First-principles data

DFT-r2SCAN predicts that TlBiO4 (P2/c) has a magnetic moment of 0.00 μB/atom. DFT-r2SCAN predicts that CaGeO3 wollastonite (P-1) has a magnetic moment of 0.00 μB/atom. DFT-r2SCAN gives W3TcSi8 (P4/mmm) a magnetic moment of 0.00 μB/atom. DFT-r2SCAN gives ZnSeI4 (I-4) a magnetic moment of 0.00 μB/atom. r2SCAN+U gives Mn2BO4 (Pnma) (remark: the magnetic order is undecided) a magnetic moment of 0.00 μB/atom. DFT-r2SCAN gives Sr2Al2O5 (P-1) a magnetic moment of 0.00 μB/atom. DFT-r2SCAN gives W2Mo2Mn (P4/nmm) a magnetic moment of 0.00 μB/atom. r2SCAN+U gives CuMoF5 (P-1) a magnetic moment of 0.00 μB/atom. DFT-r2SCAN predicts that Sc2GeTe (R-3m) has a magnetic moment of 0.00 μB/atom. DFT-r2SCAN predicts that Li3Y3SnF16 (P-4) has a magnetic moment of 0.00 μB/atom. DFT-r2SCAN gives BeAlO(PO4) (Pnma) a magnetic moment of 0.00 μB/atom. r2SCAN+rVV10 predicts that Mo3N4 (C2/m) has a magnetic moment of 0.00 μB/atom.